Computed values

| Crystal | Case | Method | Remark | net Ir deposition per ALD cycle at 400 °C [atoms/nm²] |
|---|---|---|---|---|
| thermal ALD Ir on Ir(211), pulse sequence Ir(CH2CHCH2)(CO)3 → O3 → H2 | doses: 10 Pa for 2 s then 100 Pa for 10 s then 100 Pa for 10 s, with 5 s purges | a mean-field microkinetic model on rev-vdW-DF2 (worse than guessing on published processes) | this model missed its lab check; every site acts as a step edge in the model; the precursor already loosens a ligand as it lands; the model has no sink for the precursor's carbon, so any that stays limits growth; by-products leave only because the model's crowding weakens their binding; unlimited, CVD-like growth from an endless supply of gas, with solid C favoured; the outcome rests on a by-product's vapour pressure, which is very unsure | 180 |